Computed values

compound, symmetry, system, method, surface formation energy [J/m2]
(111)-oriented Lu₂OsReRu₈Sn₅Ta₃ surface, P1, -, r²SCAN, 2.20
(320)-oriented BeHgTe₂ surface, Pna2₁, -, r²SCAN+rVV10, 0.34
(105)-oriented Ga₂Ge₂Te surface, I4₁/amd, -, r²SCAN, 0.78
Mn2FeOs, P4/mmm, (110) surface, r²SCAN, 2.45